Computed values

SevenNet-l3i5 (machine-learned potential) gives Zn2OS [Cm] a ΔE_f of -1.04 eV per atom.
r2SCAN predicts that Fr₃TeSe [P-6, no. 174] has a ΔE_f of -1.15 eV per atom.
rVV10 predicts that PbZnS2 [Pmn21] has a ΔE_f of -0.62 eV per atom.
PET-OMAD-S (machine-learned potential) predicts that LiCaRuGa₃ [R3m, no. 160] has a ΔE_f of -0.39 eV per atom.
mBEEF predicts that Sr₂CaRuO₆ [I4/m, no. 87] has a ΔE_f of -2.41 eV per atom.
r2SCAN predicts that ZnAlAsTe [R3m, no. 160] has a ΔE_f of -0.55 eV per atom.
LDA gives CoPdAu₂In [P3m1, no. 156] (remark: not the ground state; doubtful: it includes the strain energy of another functional's geometry) a ΔE_f of 0.17 eV per atom.
r2SCAN predicts that Cu2InAlSe4 [I-4] has a ΔE_f of -0.65 eV per atom.
HSE06 predicts that ZnAl₃ [C2/m, no. 12] has a ΔE_f of 0.02 eV per atom.
r²SCAN-L gives CaMg5As4 [P-3m1] a ΔE_f of -0.89 eV per atom.
MACE-MPA-0 (machine-learned potential) predicts that Co₃Pt₆NiPd₂ [P-1, no. 2] has a ΔE_f of -0.03 eV per atom.
PBEsol gives Cd₂ZnSeS₂ [Cmc2₁, no. 36] a ΔE_f of -0.66 eV per atom.